[r²SCAN+rVV10] pristine Ir(111), reaction aniline → C6H6N* + H* (by C-H scission), A = 1.02 nm² per cell: Bader charge on the reacting Ir atom in the transition state = 0.06 e, Bader charge on the reacting C atom in the transition state = -0.16 e, Bader charge on the reacting H atom in the transition state = 0.03 e